With r²SCAN+rVV10, we obtain for a free-standing (111) film of 6 cation layers cut from polar orthorhombic (Pca21) HfO2 (polar axis c, with 1 × (OH⁻ added on the positive face and H⁺ added on the negative face), doped with 1 Al for Hf and 1 interstitial H per 45 Å² cell, dopants in the outermost cation layer at the polarization's negative face) (remark: not checked against measurements; includes a lasting rearrangement of the host; sensitive to the arrangement of H) a change on doping in the vacuum-level step (polarization's positive face minus polarization's negative face) of -0.76 eV.

With LDA on r²SCAN+rVV10 geometries, we obtain for an unsupported (101) nanosheet comprising 6 cationic layers of t-ZrO$_2$ (P42/nmc) (indexed on a 3.6 × 3.6 × 5.2 Å cell, with 2 H2O taken up on each face, doped with 2 Y for Zr and 1 O vacancy per 45 Å² cell, dopants in the outermost cation layer) (remark: not checked against measurements; sensitive to the arrangement of H) a change on doping in the vacuum-level step (face near the dopants minus far face) of -1.13 eV.

With r²SCAN+rVV10, we obtain for a free-standing (101) film of 6 cation layers cut from tetragonal (P42/nmc) ZrO2 (indexed on a 3.6 × 3.6 × 5.2 Å cell, with 2 H2O taken up on each face, doped with 1 Si for Zr per 45 Å² cell, dopants in the outermost cation layer) (remark: not checked against measurements; sensitive to the arrangement of H) a change on doping in the vacuum-level step (face near the dopants minus far face) of 0.09 eV.

Calculations on an unsupported 6-cation-layer (001) slab cleaved from ferroelectric o-ZrO$_2$ (Pca21) (polar axis along c, 1×2 supercell (53 Å²) with 2 OH⁻ adsorbed on the positive surface and 2 H⁺ on the negative surface, 2 Sc substituting for Zr and 1 oxygen vacancy, dopants in the outermost cation layer of the negative polar surface) with LDA on r²SCAN+rVV10 geometries (remark: not checked against measurements; sensitive to the arrangement of H) yield a change on doping in the vacuum-level step (polarization's positive face minus polarization's negative face) of 0.02 eV.

Calculations on a vacuum-separated HfO$_2$ ($\bar{1}$11) slab containing 6 cation layers and constructed from the monoclinic structure (space group P21/c) (with 2 H2O taken up on each face, doped with 1 Si for Hf per 44 Å² cell, dopants in the second cation layer) with r²SCAN on r²SCAN+rVV10 geometries (remark: not checked against measurements; sensitive to the arrangement of H) yield a change on doping in the vacuum-level step (face near the dopants minus far face) of -0.69 eV.

With r²SCAN+rVV10, we obtain for an unsupported 6-cation-layer (111) slab cleaved from ferroelectric o-Hf$_{0.5}$Zr$_{0.5}$O$_2$ (Pca21) (polar axis c, Hf and Zr in alternate planes, with 1 × (OH⁻ added on the positive face and H⁺ added on the negative face), doped with 1 Si for Hf per 45 Å² cell, dopants in the outermost cation layer at the polarization's negative face) (remark: not checked against measurements; includes a lasting rearrangement of the host; sensitive to the arrangement of H) a change on doping in the vacuum-level step (polarization's positive face minus polarization's negative face) of -0.89 eV.

With PBEsol on r²SCAN+rVV10 geometries, we obtain for an unsupported (101) nanosheet comprising 6 cationic layers of t-HfO$_2$ (P42/nmc) (indexed to 3.6 Å × 3.6 Å × 5.2 Å, 2 H$_2$O adsorbed on either face, 2 Gd for Hf with 1 O vacancy per 45 Å² of cell area, dopants mid-slab) (remark: not checked against measurements; the doped film is only metastable; sensitive to the arrangement of H; its sign can depend on which middle layer the dopants took) a change on doping in the vacuum-level step (face with the higher vacuum level before doping minus face with the lower vacuum level before doping) of 0.74 eV.

Calculations on an unsupported 6-cation-layer (001) slab cleaved from ferroelectric o-Hf$_{0.5}$Zr$_{0.5}$O$_2$ (Pca21) (polarization along c, alternating Hf and Zr planes, 1×2 surface cell, 2 × (OH⁻ on +P, H⁺ on −P), 2 Sc on Hf sites and 1 O vacancy per 53 Å² cell, dopants in the surface cation layer on the −P side) with LDA on r²SCAN+rVV10 geometries (remark: not checked against measurements; sensitive to the arrangement of H) yield a change on doping in the vacuum-level step (polarization's positive face minus polarization's negative face) of 0.04 eV.

Calculations on a vacuum-separated Hf$_{0.5}$Zr$_{0.5}$O$_2$ ($\bar{1}$11) slab containing 6 cation layers and constructed from the monoclinic structure (space group P21/c) (Hf and Zr in alternate planes, with 2 H2O taken up on each face, doped with 2 Y for Hf and 1 O vacancy per 44 Å² cell, dopants in the second cation layer at the face with the higher vacuum level before doping) with r²SCAN+rVV10 (remark: not checked against measurements; sensitive to the arrangement of H) yield a change on doping in the vacuum-level step (face with the higher vacuum level before doping minus face with the lower vacuum level before doping) of -0.14 eV.

Calculations on an unsupported 6-cation-layer (111) slab cleaved from ferroelectric o-HfO$_2$ (Pca21) (polar axis along c, 1×2 supercell (90 Å²) with 2 OH⁻ adsorbed on the positive surface and 2 H⁺ on the negative surface, 2 Y substituting for Hf and 1 oxygen vacancy, dopants in the outermost cation layer of the negative polar surface) with r²SCAN+rVV10 (remark: not checked against measurements; sensitive to the arrangement of H) yield a change on doping in the vacuum-level step (polarization's positive face minus polarization's negative face) of 0.47 eV.

Calculations on a free-standing (101) film of 6 cation layers cut from tetragonal (P42/nmc) Hf0.5Zr0.5O2 (indexed on a 3.6 × 3.6 × 5.2 Å cell, Hf and Zr in alternate planes, with 2 H2O taken up on each face, doped with 1 Sr for Hf and 1 O vacancy per 45 Å² cell, dopants in the middle layers) with r²SCAN+rVV10 (remark: not checked against measurements; sensitive to the arrangement of H; its sign can depend on which middle layer the dopants took) yield a change on doping in the vacuum-level step (face with the higher vacuum level before doping minus face with the lower vacuum level before doping) of -0.08 eV.

With PBEsol on r²SCAN+rVV10 geometries, we obtain for an unsupported 6-cation-layer (001) slab cleaved from ferroelectric o-ZrO$_2$ (Pca21) (polar along c, 1×2 in-plane supercell, 2 ion pairs adsorbed (OH⁻ on the positive side, H⁺ on the negative side), 1 substitutional calcium on zirconium sites and 1 oxygen vacancy per 53 Å² supercell, dopants in the cation plane nearest the positive polar surface) (remark: not checked against measurements; the doped film is only metastable; sensitive to the arrangement of H) a change on doping in the vacuum-level step (polarization's positive face minus polarization's negative face) of 0.78 eV.

With LDA on r²SCAN+rVV10 geometries, we obtain for an unsupported 6-cation-layer (010) slab cleaved from ferroelectric o-HfO$_2$ (Pca21) (P ∥ c, bare 2×1 surface cell (53 Å²), 1 Ti_Hf in the middle of the film) (remark: not checked against measurements; its sign can depend on which middle layer the dopants took) a change on doping in the vacuum-level step (face with the higher vacuum level before doping minus face with the lower vacuum level before doping) of 0.02 eV.

Calculations on an unsupported 6-cation-layer (111) slab cleaved from ferroelectric o-Hf$_{0.5}$Zr$_{0.5}$O$_2$ (Pca21) (polar axis c, Hf and Zr in alternate planes, with 1 × (OH⁻ added on the positive face and H⁺ added on the negative face), doped with 1 Ti for Hf per 45 Å² cell, dopants in the outermost cation layer at the polarization's negative face) with PBEsol on r²SCAN+rVV10 geometries (remark: not checked against measurements; sensitive to the arrangement of H) yield a change on doping in the vacuum-level step (polarization's positive face minus polarization's negative face) of -0.11 eV.

Calculations on an unsupported (101) nanosheet comprising 6 cationic layers of t-Hf$_{0.5}$Zr$_{0.5}$O$_2$ (P42/nmc) (indexed on a 3.6 × 3.6 × 5.2 Å cell, Hf and Zr in alternate planes, with 2 H2O taken up on each face, doped with 2 N for O and 1 O vacancy per 45 Å² cell, dopants in the outermost cation layer at the face with the higher vacuum level before doping) with r²SCAN on r²SCAN+rVV10 geometries (remark: not checked against measurements; sensitive to the arrangement of H) yield a change on doping in the vacuum-level step (face with the higher vacuum level before doping minus face with the lower vacuum level before doping) of -0.65 eV.

With LDA on r²SCAN+rVV10 geometries, we obtain for an unsupported 6-cation-layer (111) slab cleaved from ferroelectric o-HfO$_2$ (Pca21) (P along c, +P face capped with 1 OH⁻ and −P face with 1 H⁺, 2 La substituting Hf plus 1 O vacancy per 45 Å² cell, dopants in the top cation layer of the +P face) (remark: not checked against measurements; sensitive to the arrangement of H) a change on doping in the vacuum-level step (polarization's positive face minus polarization's negative face) of -1.33 eV.